Calculated properties

hexagonal VNi$_3$ in P6$_3$/mmc, No. 194 by PBEsol → formation enthalpy -0.25 eV per atom
tetragonal Ag$_8$Al in I4/mmm, No. 139 by MACE-MPA-0 (machine-learned potential) → formation enthalpy -0.03 eV per atom
tetragonal YBiNb$_2$O$_8$ in I-4, No. 82 by SevenNet-0 (machine-learned potential) → formation enthalpy -2.61 eV per atom
tetragonal MgZrAg in P4/nmm, No. 129 by r2SCAN+SOC (remark: doubtful: it includes the strain energy of another functional's geometry) → formation enthalpy -0.14 eV per atom